First-principles data

monoclinic Na₂Te₂O₅ in C2/c, #15, Oᵢ center, growth conditions giving the lowest defect formation energy; r²SCAN with HSE06 band edges (remark: further charges may be stable); formation energy with Fermi level at valence band top (charge 0) 1.03 eV; formation energy with Fermi level at valence band top (charge -1) 3.21 eV; formation energy with Fermi level at valence band top (charge -2) 5.94 eV
La4Ni3O10 in Cmce, (110) surface, ending in O over Ni, half a plane of O and LaO; DFT (r2SCAN); work function 4.68 eV